First-principles data

[DFT-r2SCAN] ordered In0.25Ga0.75As (space group Amm2, orthorhombic): calculated band gap E_g = 0.38 eV [experiment: In0.25Ga0.75As (alloy, F-43m): band gap = 1.18 eV (film, strained on GaAs, optical measurement)]
[DFT-HSE06] zinc blende AlAs (space group F-43m, cubic): calculated band gap E_g = 2.29 eV [experiment: band gap = 2.17 eV (298 K)]